First-principles data

Formula  Space group  Functional  Result  experimental value
Sn2Cu3Ag3  Pm  PET-OMAD-S (machine-learned potential)  GH 29.22 GPa; Young's modulus (Voigt–Reuss–Hill average) 80.05 GPa  -
ZnMg2Cl6  C2/m  PBE+D3(BJ)  GH 12.62 GPa; Young's modulus (Voigt–Reuss–Hill average) 32.10 GPa; Poisson's ratio (Voigt–Reuss–Hill average) 0.271  -
Sc4CdZnO8  F-43m  MACE-MPA-0 (machine-learned potential)  GH 58.04 GPa; Young's modulus (Voigt–Reuss–Hill average) 153.5 GPa; elastic tensor component C11 195.0 GPa; elastic tensor component C12 118.4 GPa; elastic tensor component C44 76.71 GPa; Poisson's ratio (Voigt–Reuss–Hill average) 0.322  -
ZnGePSb  I212121  SevenNet-l3i5 (machine-learned potential)  GH 20.51 GPa; Young's modulus (Voigt–Reuss–Hill average) 54.71 GPa  -
RhIr2NbO8  Imm2  MACE-MPA-0 (machine-learned potential)  GH 60.88 GPa; Young's modulus (Voigt–Reuss–Hill average) 168.0 GPa; Poisson's ratio (Voigt–Reuss–Hill average) 0.380; aggregate compressional wave velocity VP 6.047 km/s; transverse elastic wave velocity in the polycrystal 2.663 km/s; Debye temperature derived from elastic moduli 397.5 K  -
Sc2YN3  Immm  DFT-PBE  GH 136.0 GPa; Young's modulus (Voigt–Reuss–Hill average) 326.4 GPa  -
alpha-mercury sulfide  -  DFT (r2SCAN)  GH 11.23 GPa; Young's modulus (Voigt–Reuss–Hill average) 27.79 GPa; elastic tensor component C11 29.28 GPa; elastic tensor component C12 7.57 GPa; elastic tensor component C13 11.65 GPa  C11 = 35 GPa (α, 300 K), C12 = 7.02 GPa (cinnabar, single crystal), C13 = 8.66 GPa (cinnabar, single crystal)
Te2MoO9  P4/mmm  PET-OMat-S (machine-learned potential)  GH 126.6 GPa; Young's modulus (Voigt–Reuss–Hill average) 299.9 GPa; elastic tensor component C11 489.1 GPa; elastic tensor component C12 -2.84 GPa; elastic tensor component C13 -7.33 GPa; elastic tensor component C33 481.1 GPa  -
Ni3Cu5  Cm  EAM (force field)  GH 59.95 GPa; Young's modulus (Voigt–Reuss–Hill average) 158.8 GPa  -
ordered Sc0.75Al0.25N  P4/mmm  DFT-PBEsol  GH 166.7 GPa; Young's modulus (Voigt–Reuss–Hill average) 397.9 GPa; elastic tensor component C11 442.0 GPa; elastic tensor component C12 78.68 GPa; elastic tensor component C13 121.8 GPa; elastic tensor component C33 418.6 GPa  -
CrMn2Cs3F12  Amm2  PET-OMat-S (machine-learned potential)  GH 13.36 GPa; Young's modulus (Voigt–Reuss–Hill average) 34.46 GPa  -
Sn2GeSiO8  Pmmm  SevenNet-l3i5 (machine-learned potential)  GH 111.3 GPa; Young's modulus (Voigt–Reuss–Hill average) 283.8 GPa; Poisson's ratio (Voigt–Reuss–Hill average) 0.275; aggregate compressional wave velocity VP 7.698 km/s; transverse elastic wave velocity in the polycrystal 4.287 km/s; Debye temperature derived from elastic moduli 645.9 K  -
germanium (Ge)  P4_32_12  MACE-MPA-0 (machine-learned potential)  GH 36.53 GPa; Young's modulus (Voigt–Reuss–Hill average) 92.11 GPa; total energy with respect to the P63/mmc structure 152.0 meV/atom; Poisson's ratio (Voigt–Reuss–Hill average) 0.261; calculated Vickers hardness (empirical relation) 5.517 GPa; aggregate compressional wave velocity VP 4.532 km/s  Ge (Fd-3m): shear modulus = 52 GPa (300 K, sqrt(C44(C11-C12)/2) from single-crystal constants), Young's modulus = 133 GPa (polycrystal, 298 K), longitudinal speed of sound = 5.41 km/s; Ge (diamond, Fd-3m): Poisson's ratio = 0.27 (300 K), Vickers hardness = 780 kgf/mm², or 7.65 GPa
VNb2CN2  P3m1  PET-OMAD-S (machine-learned potential)  GH 109.3 GPa; Young's modulus (Voigt–Reuss–Hill average) 291.2 GPa; elastic tensor component C11 466.1 GPa; elastic tensor component C12 180.2 GPa; elastic tensor component C13 220.7 GPa; elastic tensor component C33 430.3 GPa  -
SnGeSeTe  P4/mmm  DFT-PBEsol  GH 33.17 GPa; Young's modulus (Voigt–Reuss–Hill average) 81.95 GPa; elastic tensor component C11 92.34 GPa; elastic tensor component C12 54.17 GPa; elastic tensor component C13 4.86 GPa; elastic tensor component C33 151.7 GPa  -
Mo3Zr2N5  R-3m  MACE-MPA-0 (machine-learned potential)  GH 61.59 GPa; Young's modulus (Voigt–Reuss–Hill average) 169.9 GPa; elastic tensor component C11 323.1 GPa; elastic tensor component C12 222.2 GPa; elastic tensor component C13 185.8 GPa; elastic tensor component C33 291.2 GPa  -